Calculated properties

At the r2SCAN+rVV10 level, a single K atom on free-standing monolayer 1H-MoS2 doped with O at both S sites of one column (at the transition state for passing through) shows a distance of closest approach between K and S atoms of 2.98 Å and an E_def of the sheet of 7.26 eV.